{"compound": "adsorbate-free Ru(0001) against model SiOCH (methylated a-SiO₂, 2.8 Si-bound CH₃ and 1.4 OH per square nanometre)", "system": "initial uptake of bis(ethylcyclopentadienyl)ruthenium after the inhibitor 1,2,4-triazole (100 Pa; a full layer wherever it stays), precursor at 10 Pa", "method": "transition-state theory on rev-vdW-DF2//r²SCAN+rVV10 (no better than guessing on published processes)", "remark": "this method missed its lab check on sticking probabilities; first steps on ideal surfaces, not a film's selectivity; one patch of a glass that a learned potential made; the limits are for a further step that takes 1 s or no time; the slab may have a lower form; this approach missed its lab check on selectivity; uptake on Ru(0001) is rough; uptake on SiOCH may be too high", "lower limit of log10 of the uptake rate on Ru(0001) over that on SiOCH (150 °C)": 11.8, "upper limit of log10 of the uptake rate on Ru(0001) over that on SiOCH (150 °C)": 14.8}